First-principles data

## wurtzite gallium nitride in P63mc, Na_Ga defect, substitution level 1/18
r²SCAN results
remark: doubtful
extinction coefficient at 193 nm: 1.038